First-principles data

A substitutional Au impurity in cubic carbon in Fd-3m (charge q = 0, 2S = 3) was studied in PBEsol (remark: from a small supercell, whose images affect the defect strongly), where its distance from Au to C (the 4 nearest C) equals 1.89 Å and its stretching force constant between Au and C (the 4 nearest C) equals 25.1 eV/Å². Within HSE06, a substitutional Au impurity at the Si site in 4H-silicon carbide in P6_3mc (4H, Si(h) site, neutral charge state, 3 unpaired electrons) (remark: from a small supercell, whose images affect the defect strongly) is found to have a distance from Au to C (the 3 nearest C) of 2.11 Å, a stretching force constant between Au and C (the 3 nearest C) of 7.3 eV/Å², a distance from Au to C (the 4th nearest C) of 2.12 Å and a stretching force constant between Au and C (the 4th nearest C) of 6.4 eV/Å².